{"formula": "m-hafnium dioxide", "case": "substitutional Pd on the Hf site, charge -3, spin 1/2, about C1 symmetry, nucleus: O with 4 Hf at 2.08 to 2.32 Å, 4.56 Å from the atom with the most spin", "xc": "HSE06", "isotropic hyperfine parameter a for ¹⁷O [MHz]": -3.56, "anisotropic ¹⁷O hyperfine coupling constant b (A∥ = a + 2b) [MHz]": -0.82, "quadrupolar coupling constant χ of oxygen-17 [MHz]": -0.76, "EFG asymmetry (V_xx − V_yy)/V_zz": 0.40, "∫(ρ↑ − ρ↓) dV over the atom's Voronoi cell [electrons]": 0.005, "net p-electron spin within the atom's projector augmented-wave sphere [electrons]": 0.003}
{"formula": "wurtzite zinc(II) oxide", "case": "Cu–Li defect pair (Cu_Zn–Li_i), charge +1, spin 1/2, about C1 symmetry, nucleus: O with 4 Zn at 1.96 to 1.98 Å, 4.87 Å from the atom with the most spin", "xc": "HSE06", "isotropic hyperfine parameter a for ¹⁷O [MHz]": -1.27, "anisotropic ¹⁷O hyperfine coupling constant b (A∥ = a + 2b) [MHz]": -0.63, "quadrupolar coupling constant χ of oxygen-17 [MHz]": -0.37, "EFG asymmetry (V_xx − V_yy)/V_zz": 0.37, "∫(ρ↑ − ρ↓) dV over the atom's Voronoi cell [electrons]": 0.003, "net p-electron spin within the atom's projector augmented-wave sphere [electrons]": 0.003}
{"formula": "cubic yttrium(III) oxide", "sg": "Ia-3", "case": "substitutional Mn on the Y site, charge +1, spin 3/2, on the Y site with 6 O at a mean 2.28 Å, about S6 symmetry, nucleus: O with 1 Mn at 2.00 Å and 3 Y at 2.34 to 2.36 Å, 2.0 Å from the atom with the most spin, mean of 6 alike", "xc": "DD-PBE0 on HSE06 geometries", "isotropic hyperfine parameter a for ¹⁷O [MHz]": 0.98, "anisotropic ¹⁷O hyperfine coupling constant b (A∥ = a + 2b) [MHz]": 4.44, "quadrupolar coupling constant χ of oxygen-17 [MHz]": -4.99, "∫(ρ↑ − ρ↓) dV over the atom's Voronoi cell [electrons]": -0.035}
{"formula": "theta-aluminium oxide", "case": "Ga–Si defect pair (Ga_Al–Si_Al), charge 0, spin 1/2, on the Al site with 4 O at a mean 1.77 Å and the Al site with 4 O at a mean 1.77 Å, about C1 symmetry, nucleus: O with 1 Si at 1.72 Å and 3 Al at 1.99 to 2.13 Å, 1.72 Å from the atom with the most spin", "xc": "HSE06", "remark": "this charge is never the stable one", "isotropic hyperfine parameter a for ¹⁷O [MHz]": -84.2, "anisotropic ¹⁷O hyperfine coupling constant b (A∥ = a + 2b) [MHz]": -7.20, "quadrupolar coupling constant χ of oxygen-17 [MHz]": -3.40, "EFG asymmetry (V_xx − V_yy)/V_zz": 0.17, "∫(ρ↑ − ρ↓) dV over the atom's Voronoi cell [electrons]": 0.061, "PAW-sphere s spin population of the atom [electrons]": 0.009}
{"formula": "hafnium zirconate (HfZrO4)", "sg": "Pc", "case": "substitutional Au on the Hf site, polar orthorhombic phase, Hf and Zr in alternate (001) planes, charge 0, spin 1/2, about C1 symmetry, nucleus: O with 1 Au at 2.04 Å, 2 Zr at 2.20 to 2.31 Å and 1 Hf at 2.29 Å, 2.85 Å from the atom with the most spin", "xc": "PBEsol on HSE06 geometries", "isotropic hyperfine parameter a for ¹⁷O [MHz]": -6.14, "anisotropic ¹⁷O hyperfine coupling constant b (A∥ = a + 2b) [MHz]": -4.33, "quadrupolar coupling constant χ of oxygen-17 [MHz]": -6.67, "∫(ρ↑ − ρ↓) dV over the atom's Voronoi cell [electrons]": 0.025}
{"formula": "hafnium orthosilicate (HfSiO4)", "sg": "I4_1/amd", "case": "F–P defect pair (F_O–P_Si), charge +1, spin 1/2, about Cs symmetry, nucleus: O with 1 P at 1.54 Å and 2 Hf at 2.20 to 2.41 Å, 1.54 Å from the atom with the most spin, mean of 2 alike", "xc": "HSE06", "remark": "this charge is never the stable one", "isotropic hyperfine parameter a for ¹⁷O [MHz]": -36.0, "anisotropic ¹⁷O hyperfine coupling constant b (A∥ = a + 2b) [MHz]": -16.1, "quadrupolar coupling constant χ of oxygen-17 [MHz]": -5.32, "EFG asymmetry (V_xx − V_yy)/V_zz": 0.46, "∫(ρ↑ − ρ↓) dV over the atom's Voronoi cell [electrons]": 0.088, "PAW-sphere s spin population of the atom [electrons]": 0.004}
{"formula": "rocksalt magnesia", "case": "F–Sc defect pair (F_O–Sc_Mg), charge 0, spin 1, about Cs symmetry, nucleus: O with 6 Mg at 2.10 to 2.13 Å, 4.56 Å from the atom with the most spin, mean of 2 alike", "xc": "DD-PBE0 on HSE06 geometries", "remark": "the ground state is unsure", "isotropic hyperfine parameter a for ¹⁷O [MHz]": -12.0, "anisotropic ¹⁷O hyperfine coupling constant b (A∥ = a + 2b) [MHz]": -0.67, "quadrupolar coupling constant χ of oxygen-17 [MHz]": 0.33, "∫(ρ↑ − ρ↓) dV over the atom's Voronoi cell [electrons]": 0.011}
{"formula": "alpha-quartz germanium oxide", "case": "Y–Y defect pair (Y_Ge–Y_Ge), charge -1, spin 1/2, about C1 symmetry, nucleus: O with 1 Ge at 1.81 Å, with the most spin", "xc": "DD-PBE0 on HSE06 geometries", "remark": "this charge is never the stable one", "isotropic hyperfine parameter a for ¹⁷O [MHz]": -44.9, "anisotropic ¹⁷O hyperfine coupling constant b (A∥ = a + 2b) [MHz]": -135, "quadrupolar coupling constant χ of oxygen-17 [MHz]": -14.6, "∫(ρ↑ − ρ↓) dV over the atom's Voronoi cell [electrons]": 0.913}
{"formula": "monoclinic ZrO2", "sg": "P21/c", "case": "Ti on Zr's site next to interstitial F, charge -2, spin 1/2, about C1 symmetry, nucleus: O with 1 Ti at 2.00 Å and 2 Zr at 2.03 to 2.04 Å, 2.0 Å from the atom with the most spin", "xc": "r²SCAN on HSE06 geometries", "remark": "in a test radical the isotropic part was over 25% off the all-electron value", "isotropic hyperfine parameter a for ¹⁷O [MHz]": 2.35, "anisotropic ¹⁷O hyperfine coupling constant b (A∥ = a + 2b) [MHz]": -2.11}
{"formula": "bixbyite indium sesquioxide", "sg": "Ia-3", "case": "Ga–Ga defect pair (Ga_In–Ga_In), charge +1, spin 1/2, on the In site with 6 O at a mean 2.18 Å and the In site with 6 O at a mean 2.19 Å, about C1 symmetry, nucleus: O with 1 Ga at 2.08 Å and 2 In at 2.19 to 2.31 Å, with the most spin", "xc": "HSE06", "isotropic hyperfine parameter a for ¹⁷O [MHz]": -49.1, "anisotropic ¹⁷O hyperfine coupling constant b (A∥ = a + 2b) [MHz]": -125, "quadrupolar coupling constant χ of oxygen-17 [MHz]": -13.1, "EFG asymmetry (V_xx − V_yy)/V_zz": 0.14, "∫(ρ↑ − ρ↓) dV over the atom's Voronoi cell [electrons]": 0.836, "PAW-sphere s spin population of the atom [electrons]": 0.012}
{"formula": "rutile stannic oxide", "sg": "P4_2/mnm", "case": "substitutional Co on the Sn site, charge -1, spin 2, about D2h symmetry, nucleus: O with 3 Sn at 2.06 to 2.07 Å, 4.65 Å from the atom with the most spin, mean of 2 alike", "xc": "DD-PBE0 on HSE06 geometries", "isotropic hyperfine parameter a for ¹⁷O [MHz]": -1.56, "anisotropic ¹⁷O hyperfine coupling constant b (A∥ = a + 2b) [MHz]": -0.40, "quadrupolar coupling constant χ of oxygen-17 [MHz]": 6.58, "∫(ρ↑ − ρ↓) dV over the atom's Voronoi cell [electrons]": 0.008}
{"formula": "rutile TiO2", "sg": "P42/mnm", "case": "Ir on Ti's site, charge +1, spin 1, about D2h symmetry, nucleus: O with 1 Ir at 1.91 Å and 2 Ti at 2.04 to 2.05 Å, 1.91 Å from the atom with the most spin, mean of 2 alike", "xc": "DD-PBE0 on HSE06 geometries", "isotropic hyperfine parameter a for ¹⁷O [MHz]": -3.41, "anisotropic ¹⁷O hyperfine coupling constant b (A∥ = a + 2b) [MHz]": -7.52, "quadrupolar coupling constant χ of oxygen-17 [MHz]": -4.21, "∫(ρ↑ − ρ↓) dV over the atom's Voronoi cell [electrons]": 0.180}
{"formula": "monoclinic gallia", "case": "Cl–Zn defect pair (Cl_O–Zn_Ga), charge +1, spin 1/2, on the Ga site with 4 O at a mean 1.84 Å and the O site with 3 Ga at a mean 1.91 Å, about C1 symmetry, nucleus: O with 2 Ga at 1.90 to 2.01 Å and 1 Zn at 1.93 Å, with the most spin", "xc": "DD-PBE0 on HSE06 geometries", "isotropic hyperfine parameter a for ¹⁷O [MHz]": -74.2, "anisotropic ¹⁷O hyperfine coupling constant b (A∥ = a + 2b) [MHz]": -103, "quadrupolar coupling constant χ of oxygen-17 [MHz]": -8.42, "∫(ρ↑ − ρ↓) dV over the atom's Voronoi cell [electrons]": 0.648}
{"formula": "hexagonal lanthanum(III) oxide", "sg": "P-3m1", "case": "Ge–Ge defect pair (Ge_La–Ge_La), charge -1, spin 1/2, about C1 symmetry, nucleus: O with 1 Ge at 1.78 Å and 2 La at 2.42 to 2.59 Å, 1.78 Å from the atom with the most spin", "xc": "r²SCAN on HSE06 geometries", "remark": "this charge is never the stable one; in a test radical the isotropic part was over 25% off the all-electron value", "isotropic hyperfine parameter a for ¹⁷O [MHz]": -47.5, "anisotropic ¹⁷O hyperfine coupling constant b (A∥ = a + 2b) [MHz]": -18.7}
{"formula": "alpha-quartz silicon dioxide", "case": "As–Ga defect pair (As_Si–Ga_Si), charge -1, spin 1/2, about C1 symmetry, nucleus: O with 1 As at 1.69 Å and 1 Ga at 1.82 Å, 1.69 Å from the atom with the most spin", "xc": "DD-PBE0 on HSE06 geometries", "remark": "this charge is never the stable one", "isotropic hyperfine parameter a for ¹⁷O [MHz]": -34.6, "anisotropic ¹⁷O hyperfine coupling constant b (A∥ = a + 2b) [MHz]": -6.39, "quadrupolar coupling constant χ of oxygen-17 [MHz]": -8.61, "∫(ρ↑ − ρ↓) dV over the atom's Voronoi cell [electrons]": 0.030}
{"formula": "disilicon dinitride oxide (Si2N2O)", "sg": "Cmc2_1", "case": "B–O defect pair (B_Si–O_N), charge +1, spin 1/2, about C1 symmetry, nucleus: O with 2 Si at 1.65 Å, part of the defect, 2.98 Å from the atom with the most spin", "xc": "HSE06", "isotropic hyperfine parameter a for ¹⁷O [MHz]": 0.76, "anisotropic ¹⁷O hyperfine coupling constant b (A∥ = a + 2b) [MHz]": -0.34, "quadrupolar coupling constant χ of oxygen-17 [MHz]": -4.72, "EFG asymmetry (V_xx − V_yy)/V_zz": 0.75, "∫(ρ↑ − ρ↓) dV over the atom's Voronoi cell [electrons]": 0.000}